Al0.125Ga0.875N/GaN on GaN(10−10) | HSE06 + SOC (remark: this method failed a lab check: barrier for holes) | valence band offset (first layer relative to the second layer): -0.0720 eV
cubic RbCl(100) on a cubic CdTe(100) substrate | r2SCAN+rVV10 | separation work: 0.323 J/m² | smallest cross-interface atomic separation: 2.74 angstrom | dipole-induced potential shift at the interface: -1.06 eV
orthorhombic AuSn₄(010) on an orthorhombic MoP₂(010) substrate | r2SCAN+rVV10 | separation work: 1.13 J/m² | smallest cross-interface atomic separation: 2.42 angstrom | CPD: -0.648 eV
1L WS₂ supported on TiTe₂ | r2SCAN+rVV10 | rigid work of separation: 0.272 J/m² | height of the monolayer above the substrate surface: 3.56 angstrom | work function Φ of the contact: 5.03 eV | vacuum level shift on adding the 2D layer: -0.0361 eV
Fm-3m NaCl(110) on Ia-3 Y2O3(110) | r2SCAN+rVV10 with HSE06 band edges | valence band offset (film relative to the substrate): -0.0499 eV | conduction band offset (film relative to the substrate): 0.957 eV
tetragonal NbPd₃(001) on a cubic SrTiO₃(100) substrate | r2SCAN+rVV10 | smallest cross-interface atomic separation: 2.05 angstrom | dipole-induced potential shift at the interface: 0.801 eV
rhombohedral AgInO₂(011̄2) on a rhombohedral AgScO₂(011̄2) substrate | r2SCAN+rVV10 | separation work: 1.95 J/m² | smallest cross-interface atomic separation: 2.13 angstrom | dipole-induced potential shift at the interface: 0.450 eV
bcc Na(110) on hexagonal AlN(101̄0), lattice match 2 | r2SCAN+rVV10 with HSE06 band edges (remark: this method failed a lab check: a barrier's change between two metals on one substrate) | n-type Schottky barrier: 2.36 eV | p-type Schottky barrier: 3.28 eV